DFT results

r²SCAN predicts that Tl2GaGe2Si2BO12 in I-4 has a mass per unit volume of 5.07 g/cm^3, an energy relative to competing phases of 21 meV per atom and a cohesive energy per atom of 5.38 eV/atom. r²SCAN gives Ti2V2W2Zn in I4/mmm a mass per unit volume of 9.96 g/cm^3, an energy relative to competing phases of 42 meV per atom, a cohesive energy per atom of 5.24 eV/atom and an electronic DOS g(EF) of 1.07 per eV per atom. r²SCAN predicts that hexagonal WB3As5 in P63mc, hexagonal has a mass per unit volume of 7.07 g/cm^3, an energy relative to competing phases of 93 meV per atom and a cohesive energy per atom of 4.60 eV/atom. HSE predicts that cubic Ba2AlNbO6 in Fm-3m, cubic has a computed electronic band gap of 4.49 eV.